DFT results

optB88-vdW gives PdNiCo6Fe (No. 8) a magnetic moment of 1.49 μB/atom.

r²SCAN+rVV10 predicts that Ni4Pt4Co (No. 139) has a magnetic moment of 0.76 μB/atom.

DFT-PBEsol predicts that a (100) slab of Co2CaAs2 (No. 129) (4.0 Å film) has a magnetic moment of 0.21 μB/atom.

PBEsol+SOC gives Mn2TmGe2 (No. 139) a magnetic moment of 1.04 μB/atom.

DFT-PBEsol gives a (11-20) slab of Cu2UAs2 (No. 164) (8.0 Å film) a magnetic moment of 0.40 μB/atom.

DFT (r2SCAN) gives iron digermanide (FeGe2) (No. 140) a magnetic moment of 0.56 μB/atom.

WC predicts that a (100) slab of paramontroseite vanadium dioxide (4.6 Å film) has a magnetic moment of 0.33 μB/atom.

r²SCAN+rVV10 gives In2MnNiO6 (P21/c) a magnetic moment of 0.50 μB/atom.

optB86b-vdW gives the (110) surface of Hf2VPt (P4/mmm) (9.2 Å film) a magnetic moment of 0.27 μB/atom.

rev-vdW-DF2 predicts that a (0001) slab of Al4Ir2Mn (No. 166) (13.4 Å film) has a magnetic moment of 0.45 μB/atom.

DFT (r2SCAN) gives Cu4MnSc5 (No. 123) a magnetic moment of 0.30 μB/atom.

MS-B86bl gives Al3Co2 (No. 166) a magnetic moment of 0.32 μB/atom.

hybrid DFT (HSE06) gives NiRb4O4 (No. 12) a magnetic moment of 0.22 μB/atom.

DFT (LDA) predicts that Na2MoWIn4F12 (I4/mmm) has a magnetic moment of 0.01 μB/atom.

HISS gives a (11-20) slab of RuFrF6 (No. 166) (12.2 Å film) a magnetic moment of 0.38 μB/atom.

AM05 predicts that V2HfO6 (No. 12) has a magnetic moment of 0.22 μB/atom.